First-principles data

extra Ga atom in amorphous fluorosilicate glass (SiOF) with 7% F, net charge +3, Fermi energy at midgap, cell average over ground-state sites | HSE06 on r2SCAN geometries (remark: not checked against measurements; the glass is a bond-switching model) | solution energy relative to a free gallium atom 4.14 eV
RuAl in Pm-3m, Ag on Al's site, rich limits set by the pure elements or spontaneous vacancies, ignoring other compounds | PBEsol on r2SCAN geometries (remark: not checked against measurements) | E_sol(Ag), Ru-rich, μ_Ag = E_bulk(Ag) 1.99 eV | E_sol(Ag), Al-rich, μ_Ag = E_bulk(Ag) 3.25 eV
hexagonal TaN in No. 187, B interstitial, most stable site, B takes a site of N and pushes that atom out, B next to 1 N, host N displaced off the lattice sites, B taken from B2H6 with release of H2 | r²SCAN (remark: not checked against measurements) | E_sol (no ZPE) 5.67 eV | solution energy E_sol including zero-point energy 5.36 eV
cubic Al₃Sc in No. 221, substitutional Cr on the Sc site | optB86b-vdW on r2SCAN geometries (remark: not checked against measurements) | defect formation energy of dissolved Cr, chemical potentials fixed by bulk Cr and bulk Sc 2.31 eV